Calculated properties

compound & symmetry & system & functional & remark & ¹⁷O A-tensor eigenvalue of smallest magnitude [MHz] & principal component of A(¹⁷O) with the second-largest magnitude [MHz] & largest-magnitude principal value of the ¹⁷O hyperfine tensor [MHz] & core spin-polarisation contribution to A$_{iso}$(¹⁷O) [MHz] \\
\hline
monoclinic HfO$_2$ & P2$_1$/c & Br at the O position (BrO), charge 0, spin 1/2, on the O site with 3 Hf at a mean 2.08 Å, about C1 symmetry, nucleus: O with 4 Hf at 2.12 to 2.21 Å, 2.12 Å from the atom with the most spin & DFT-HSE06 & - & 2.56 & 3.89 & -5.88 & 0.87 \\
α-Al2O3 & R-3c & Ca on Al's site next to interstitial Cu, charge -1, spin 1/2, about C3 symmetry, nucleus: O with 4 Al at 1.80 to 2.00 Å, 4.42 Å from the atom with the most spin, mean of 3 alike & DFT-HSE06 & this charge is never the stable one & -9.91 & -9.98 & -11.7 & 0.19 \\
m-ZrO$_2$ & - & Nb-Y pair (NbZr–YZr), charge -1, spin 1/2, about C1 symmetry, nucleus: O with 1 Nb at 2.02 Å and 2 Zr at 2.09 to 2.14 Å, 2.02 Å from the atom with the most spin & DFT-HSE06 & - & -3.48 & 6.05 & 8.42 & 0.71 \\